Calculated properties

According to TASK, cubic perovskite CsGeBr3 has a hole conductivity effective mass (directional harmonic mean) of 0.082 m₀.
According to r2SCAN, D019 YAl3 has a volume per atom of 20 A^3/atom.
According to PBEsol, MgFe2O4 [I41/amd, no. 141] (biaxially strained by +2.4% in the (100) plane, cell otherwise fixed) (remark: doubtful) has a total energy per atom referenced to zero strain of 12.49 meV per atom.
At the PET-OMat-S (machine-learned potential) level, LiFeS2 [C2/m, no. 12] (remark: not the ground state) shows a volume per atom of 14 A^3/atom.
According to PBEsol, a sheet of ZrSe2 (+6% uniaxial strain in its plane, at right angles to a shortest lattice vector, other dimensions held) has a lowest q = 0 optical phonon frequency ν_opt (minus sign if imaginary) of 94.81 cm⁻¹.
At the PBEsol+D3(BJ) level, AgIn [Pm-3m] shows a calculated bandgap of 0.0 eV.
At the r2SCAN level, Cr2WVN4 [P3m1, no. 156] (remark: doubtful: it includes the strain energy of another functional's geometry) shows an enthalpy of formation of -0.6 eV/atom.
According to r2SCAN, Re3P [I-42m, no. 121] has a volume per atom of 14 A^3/atom.